{"formula": "clean RuAl(110)", "case": "surface Ru atom (bonded to 6 Al and 4 Ru, and to Si and Cl of the adsorbate; 0.2 Å above the adsorbate-free surface's top heavy atom; one of 2 alike) beside reacted SiMe2Cl2 (split into C2H6Si (on Ru) and 2 × Cl (on Al and Ru)), adsorbate coverage of 1.00 per nm²", "xc": "PBEsol ΔSCF on r2SCAN+rVV10 geometries", "remark": "its lab check passed, but had no case like this; other products may be lower", "EB(Ru 3d5/2) − EB(substrate Ru 3d5/2) [eV]": 0.27}